At the HISS level, the Cu1 Hf1 Pd1(110) surface (space group I4mm) (7.1-Å-thick slab) shows a DOS near EF (about ±0.2 eV) of 0.510 states/eV per atom.
At the HSE06 level, the (11-20) surface of Ti3Ru4Zn (space group R-3m) (6.4 Å film) shows a DOS near EF (about ±0.2 eV) of 0.444 states/eV per atom.
At the BEEF-vdW level, O5 Ru2 (space group C2/m) shows a DOS near EF (about ±0.2 eV) of 0.420 states/eV per atom.
According to GGA-PBEsol, a (110)-oriented film of Nb1 Ta1 V1 W1 (roughly 11 Å in thickness, outermost Nb sites occupied by Mo) has a DOS near EF (about ±0.2 eV) of 1.095 states/eV per atom.
According to HSE06, the Cu5 In4 Ni3(10-10) surface (space group P-3m1) (7.4-Å-thick slab) has a DOS near EF (about ±0.2 eV) of 0.389 states/eV per atom.
According to HSE06, the C1 N2 Nb1 Ta2(11-20) surface (space group P3m1) (7.4-Å-thick slab) has a DOS near EF (about ±0.2 eV) of 0.363 states/eV per atom.
According to EV93, Rh5 Zn1 (space group P4/mmm) has a DOS near EF (about ±0.2 eV) of 1.278 states/eV per atom.
At the GGA-PBEsol level, the (11-20) surface of Sc3O (space group P6322) (13.9 Å film) shows a DOS near EF (about ±0.2 eV) of 1.327 states/eV per atom.
According to r²SCAN, the Au1 Ni1 Pd1 Sn2(11-20) surface (space group P3m1) (8.7-Å-thick slab) has a DOS near EF (about ±0.2 eV) of 0.468 states/eV per atom.
According to r²SCAN, the Al1 Cu1 Ni1(110) surface (space group I4mm) (10.3-Å-thick slab) has a DOS near EF (about ±0.2 eV) of 0.468 states/eV per atom.
At the optB86b-vdW level, the Al3 Cu1 Ru2(100) surface (space group P4/nmm) (10.6-Å-thick slab) (remark: doubtful) shows a DOS near EF (about ±0.2 eV) of 0.418 states/eV per atom.
At the rMS-RPBEl level, Ag1 Y3 Zn2 (space group P4/mmm) shows a DOS near EF (about ±0.2 eV) of 0.832 states/eV per atom.